Computed values

* TlSmW$_2$O$_8$ (C2/m, no. 12): hybrid DFT (HSE06) (remark: 4f levels left out) computed band gap 3.70 eV
* pyrochlore Tl$_2$Pt$_2$O$_7$: r2SCAN+rVV10 bulk modulus B 206 GPa
* MgSiSbP (I212121): DFT (r2SCAN) magnetic moment per atom 0.00 Bohr magnetons per atom
* GaAl$_2$N$_3$ (Cm, no. 8), (010)-oriented surface: DFT (r2SCAN) γ$_{surf}$ 2.31 J m-2